Simulation summary

La2Co4SbAs3 (No. 38) / PBEsol+SOC (remark: doubtful: it includes the strain energy of another functional's geometry) / mixing enthalpy with respect to I4/mmm LaCo2As2 and I4/mmm LaCo2Sb2: 9.255 meV/atom